We ran r²SCAN+rVV10 on KCuPuTe3 (Cmcm) and found that its formation energy is -0.99 eV per atom.